Simulation summary

* Y5ScCu4 in P4/mmm: GGA-PBEsol density of electronic states g(E) within roughly 0.4 eV on either side of the Fermi level 0.950 states/eV per atom
* In1 Pt5 in C2/m, no. 12: HSE03 density of electronic states g(E) within roughly 0.4 eV on either side of the Fermi level 0.718 states/eV per atom
* C2 Hf4 N3 Nb1 in I4mm, no. 107, neutral carbon monovacancy (V_C) (next to 2 Hf and 4 Nb), 50-atom cell: r²SCAN density of electronic states g(E) within roughly 0.4 eV on either side of the Fermi level 0.288 states/eV per atom
* C2 Ge1 In1 Mo4 in P-6m2, no. 187: GGA-PBEsol density of electronic states g(E) within roughly 0.4 eV on either side of the Fermi level 0.577 states/eV per atom
* phi-Mn3Al10, substitutional iron impurity at the manganese site (Fe_Mn), 1 in 6: r²SCAN+rVV10 density of electronic states g(E) within roughly 0.4 eV on either side of the Fermi level 0.371 states/eV per atom, spin polarization near the Fermi level -14.14 %, total spin moment ms of the cell 10.67 μB, highest spin moment of any atom 2.147 μB
* V3GaC2 in P63/mmc, neutral V vacancy (6-fold site), 48-atom cell: GGA-PBEsol density of electronic states g(E) within roughly 0.4 eV on either side of the Fermi level 0.519 states/eV per atom
* Mn4 Mo1 V1 in F-43m, no. 216, neutral molybdenum monovacancy (v_Mo), 24-atom cell: r²SCAN+rVV10 density of electronic states g(E) within roughly 0.4 eV on either side of the Fermi level 1.268 states/eV per atom
* In3 Mg2 S8 V1 in R-3m, no. 166, neutral interstitial copper atom (Cu_i), 28-atom cell: TM density of electronic states g(E) within roughly 0.4 eV on either side of the Fermi level 0.159 states/eV per atom, spin polarization near the Fermi level 98.27 %, total spin moment ms of the cell 5 μB, highest spin moment of any atom 2.224 μB
* C1 Ge14 Sn1 in P3m1, no. 156: GAM density of electronic states g(E) within roughly 0.4 eV on either side of the Fermi level 0.077 states/eV per atom
* As1 Bi2 In6 Ti15 in Fmmm, no. 69: r²SCAN+rVV10 density of electronic states g(E) within roughly 0.4 eV on either side of the Fermi level 0.821 states/eV per atom
* Al1 C3 Hf4 in P63/mmc, no. 194, neutral interstitial hydrogen atom (H_i), 48-atom cell: r²SCAN density of electronic states g(E) within roughly 0.4 eV on either side of the Fermi level 0.189 states/eV per atom
* Mn3Si in Fm-3m: WC (remark: doubtful) density of electronic states g(E) within roughly 0.4 eV on either side of the Fermi level 0.958 states/eV per atom, spin polarization near the Fermi level 63.92 %, highest spin moment of any atom 2.160 μB [experiment: ordered moment = 1.72 μB (D0_3, for Mn, 4.2 K, C site)]
* Au3 In2 Pt1 in C2/m, no. 12, neutral indium monovacancy (V_In) (6-fold site), 36-atom cell: HSE density of electronic states g(E) within roughly 0.4 eV on either side of the Fermi level 0.284 states/eV per atom
* Ni1 Si4 Ti2 Zr1 in Pm, no. 6, substitutional tungsten impurity at the titanium site (W_Ti) (4-fold site), 25% W: GGA-PBEsol density of electronic states g(E) within roughly 0.4 eV on either side of the Fermi level 0.532 states/eV per atom
* GeSi13C2 in Cm, neutral C-on-Si antisite (site 6 of 10), 32-atom cell: HSE density of electronic states g(E) within roughly 0.4 eV on either side of the Fermi level 0.046 states/eV per atom
* Ge1 Hf3 N2 in P63/mmc, no. 194: optB88-vdW density of electronic states g(E) within roughly 0.4 eV on either side of the Fermi level 0.312 states/eV per atom
* Ag4 Ca1 La1 Mg2 in R-3m, no. 166: r²SCAN+D4 density of electronic states g(E) within roughly 0.4 eV on either side of the Fermi level 0.538 states/eV per atom
* Au2 Ti1 in I4/mmm, no. 139: r²SCAN density of electronic states g(E) within roughly 0.4 eV on either side of the Fermi level 0.509 states/eV per atom, spin polarization near the Fermi level 42.41 %, highest spin moment of any atom 0.461 μB
* Bi2 C1 Y4 in Fmmm, no. 69: HSE density of electronic states g(E) within roughly 0.4 eV on either side of the Fermi level 0.612 states/eV per atom
* Ga3 Ta5 in I4/mcm, no. 140: r²SCAN+SOC density of electronic states g(E) within roughly 0.4 eV on either side of the Fermi level 0.555 states/eV per atom
* Al1 Pd3 in I4/mcm, no. 140, substitutional tin impurity at the aluminum site (Sn_Al), 1 in 8: TM density of electronic states g(E) within roughly 0.4 eV on either side of the Fermi level 0.562 states/eV per atom
* Co1 Cr1 Ti2 in Fm-3m, no. 225, neutral antisite titanium on the cobalt sublattice (Ti_Co), 32-atom cell: GGA-PBEsol (remark: doubtful: the average over energy may be far from the value at the Fermi level itself, and can even change the other way) density of electronic states g(E) within roughly 0.4 eV on either side of the Fermi level 1.083 states/eV per atom
* As2 Sc3 Te1 in C2/m, no. 12: MS1 density of electronic states g(E) within roughly 0.4 eV on either side of the Fermi level 0.343 states/eV per atom
* Sn3Ge4 in P1: HISS density of electronic states g(E) within roughly 0.4 eV on either side of the Fermi level 0.032 states/eV per atom
* B2 CoFe: r²SCAN density of electronic states g(E) within roughly 0.4 eV on either side of the Fermi level 0.410 states/eV per atom, spin polarization near the Fermi level -36.80 %, highest spin moment of any atom 3.102 μB [experiment: ordered moment = 2.9 μB (for Fe, ordered alloy, neutron diffraction and magnetometer)]
* C1 Ge10 Si5 in Pm, no. 6, neutral germanium monovacancy (V_Ge) (site 6 of 10), 64-atom cell: GGA-PBEsol density of electronic states g(E) within roughly 0.4 eV on either side of the Fermi level 0.151 states/eV per atom
* C5 Ti8 in R-3m, no. 166, substitutional gadolinium impurity at the titanium site (Gd_Ti) (3-fold site), 1 in 16: GGA-PBEsol density of electronic states g(E) within roughly 0.4 eV on either side of the Fermi level 0.576 states/eV per atom, spin polarization near the Fermi level -2.95 %, total spin moment ms of the cell 7.275 μB, highest spin moment of any atom 6.831 μB
* La1 Mg2 Ni9 in R-3m, no. 166: r²SCAN density of electronic states g(E) within roughly 0.4 eV on either side of the Fermi level 0.901 states/eV per atom, spin polarization near the Fermi level -44.20 %, highest spin moment of any atom 0.433 μB
* N6 Ta3 Ti1 W2 in P3m1, no. 156: HSE density of electronic states g(E) within roughly 0.4 eV on either side of the Fermi level 0.245 states/eV per atom, spin polarization near the Fermi level -22.16 %, highest spin moment of any atom 0.314 μB
* Hf1 N2 W3 in P4mm, no. 99, neutral tungsten monovacancy (V_W) (site 2 of 3), 24-atom cell: GGA-PBEsol density of electronic states g(E) within roughly 0.4 eV on either side of the Fermi level 0.449 states/eV per atom
* La1 Mg4 Zn8 in C2/m, no. 12, substitutional manganese impurity at the magnesium site (Mn_Mg), 1 in 8: vdW-DF density of electronic states g(E) within roughly 0.4 eV on either side of the Fermi level 0.368 states/eV per atom, spin polarization near the Fermi level -16.39 %, total spin moment ms of the cell 3.625 μB, highest spin moment of any atom 3.631 μB
* Zr2PtGeSi in C2/m: r²SCAN+rVV10 density of electronic states g(E) within roughly 0.4 eV on either side of the Fermi level 0.434 states/eV per atom